Calculated properties

formula, system, functional, shortest Mg-Al distance [Å], shortest Mg-Sc distance [Å], "expansion normal to the boundary, relative to the clean one [Å]"
L12 Al3Sc Σ5 (210)[001] STGB containing Mg substituted for Al, solute coverage of 0.89 nm⁻², r²SCAN, 2.80, 2.99, 0.04